1. Ge2Sc7Te2 [Imm2]: DFT (r2SCAN) maximum local magnetic moment 0.41 μ_B, saturation magnetisation μ_0M_s 0.00 T, spin polarization ratio at the Fermi energy (absolute value) 0.00 %, ferromagnetic stabilization energy relative to the lowest competing magnetic order -10 meV per magnetic atom
2. BCoNi2 [Pnma]: DFT (r2SCAN) maximum local magnetic moment 1.51 μ_B, saturation magnetisation μ_0M_s 0.61 T, spin polarization ratio at the Fermi energy (absolute value) 38 %, ferromagnetic stabilization energy relative to the lowest competing magnetic order 14 meV per magnetic atom
3. Nb4O12SrV [P1]: r2SCAN+U maximum local magnetic moment 2.16 μ_B, saturation magnetisation μ_0M_s 0.00 T, ferromagnetic stabilization energy relative to the lowest competing magnetic order -2 meV per magnetic atom
4. AuIrTi6 [Pm-3]: DFT (r2SCAN) (remark: the magnetic order is undecided) maximum local magnetic moment 0.41 μ_B, saturation magnetisation μ_0M_s 0.09 T, spin polarization ratio at the Fermi energy (absolute value) 1 %, ferromagnetic stabilization energy relative to the lowest competing magnetic order -7 meV per magnetic atom